Simulation summary

Calculations on wurtzite-type AlN with lanthanum on 8.33% of the cation sites, filling adjoining basal planes sequentially (relaxed lattice, Al₄₄La₄N₄₈ simulation cell) with DFT-LDA (remark: not checked against measurements) yield an a-axis lattice parameter of 3.152 Å and a lattice constant c of 5.066 Å.

With DFT-LDA, we obtain for polar orthorhombic (Pca2_1) ZrO₂, Ce on 12.5% of cation sites, dopants filling adjacent cation planes in turn, planes normal to the polar phase's c axis (relaxed lattice, Zr₂₈Ce₄O₆₄ simulation cell) an a-axis lattice parameter of 5.241 Å, a b-axis lattice parameter of 5.075 Å and a lattice constant c of 5.087 Å.

As measured, PtCu3 (Pm-3m) has a = 3.68 Å (cP4). Calculations on PtCu3 in Pm-3m with DFT (PBEsol) yield an a-axis length of 3.667 Å.

Experimentally, GaLi (Fd-3m) has a = 6.19 Å (NaTl type). Calculations on GaLi in Fd-3m, cubic with DFT (PBEsol) yield an a-axis length of 6.155 Å.

Calculations on Y-substituted Al₀.₆₇Sc₀.₃₃N in the layered hexagonal phase, kept flat, with Y at 8.33% cation-site occupancy (epitaxial constraint: wurtzite-phase (0001), biaxial strain +2%, single quasirandom configuration, Al₂₈Sc₁₆Y₄N₄₈) with DFT-LDA (remark: not checked against measurements) yield an a-axis lattice parameter of 3.376 Å and a lattice constant c of 4.408 Å.

Calculations on layered hexagonal ZnO (layers constrained to be planar) with 50% of all cations replaced by Mg, exclusively in alternate basal planes (relaxed lattice, Zn₂₄Mg₂₄O₄₈ simulation cell) with DFT (PBEsol) (remark: not checked against measurements) yield an a-axis lattice parameter of 3.471 Å and a lattice constant c of 4.281 Å.

Calculations on B-substituted Al₀.₆₇Sc₀.₃₃N in the layered hexagonal phase, kept flat, with B at 16.7% cation-site occupancy (epitaxial constraint: wurtzite-phase (0001), biaxial strain 0%, single quasirandom configuration, Al₂₄Sc₁₆B₈N₄₈) with DFT (PBEsol) (remark: not checked against measurements) yield an a-axis lattice parameter of 3.222 Å and a lattice constant c of 4.676 Å.

In the lab, Ti2PbC (P63/mmc) shows a = 3.2, c = 13.81 Å (MAX phase). Calculations on Ti2PbC in P63/mmc with r2SCAN meta-GGA yield an a-axis length of 3.215 Å and a lattice parameter c of 13.918 Å.

With DFT-LDA, we obtain for TiO₂ in the anatase structure with 1 interstitial Be accompanying 1 Be-for-Ti substitution per 8 formula units (most stable arrangement identified, P1 cell fully relaxed at 0 GPa, ideal anatase axis convention with a ≤ b) (remark: not checked against measurements) a cell length a of 3.735 Å, a unit cell parameter b of 3.758 Å, a lattice parameter c of 9.418 Å, a V/f.u. of 33.04 Å³ and a largest departure of a unit-cell angle from 90° of 0.8 degrees.

Calculations on polar orthorhombic (Pca21) ZrO2 with In on 12.5% of the cation sites and Nb on 12.5% of the cation sites (stress-free, one quasi-random Zr24In4Nb4O64 cell) with r²SCAN+rVV10 (remark: not checked against measurements) yield an a-axis lattice parameter of 5.272 Å, a b-axis lattice parameter of 5.041 Å and a lattice constant c of 5.079 Å.

With DFT (PBEsol), we obtain for a periodic (110) heterostructure of rutile-structured TiO₂ and GeO₂ (2 and 1 cation planes in turn, stress-free, space group Cmmm, the ideal rutile cell's axes a ≤ b) (remark: not checked against measurements) a cell length a of 4.548 Å, a unit cell parameter b of 4.548 Å, a lattice parameter c of 2.916 Å and a V/f.u. of 30.15 Å³.

With r²SCAN+rVV10, we obtain for perovskite-phase SrTiO₃ with La occupying 2 of the Sr sites and Ga occupying 2 of the Ti sites in 8 formula units (one quasi-random cell, stress-free, space group Amm2, pseudocubic axes a ≤ b ≤ c) (remark: not checked against measurements; its symmetry isn't settled) a cell length a of 3.879 Å, a unit cell parameter b of 3.899 Å, a lattice parameter c of 3.899 Å, a V/f.u. of 58.96 Å³, an average bond angle at the anions bridging octahedra of 168.6 degrees and a largest departure of a unit-cell angle from 90° of 0.2 degrees.